Simulation summary

Compound & Symmetry & Theory & Theoretical density [g cm⁻³] & Average distance from each atom to its closest neighbor [angstrom] & Unit-cell edge length a [angstrom] & Unit-cell edge length c [angstrom] & Average Ti-site bond length (8 nearest neighbors) [angstrom] \\
\hline
TaTiMo & P3m1 & DFT (PBEsol) & 11.03 & 2.712 & 4.468 & 2.828 & 2.785 \\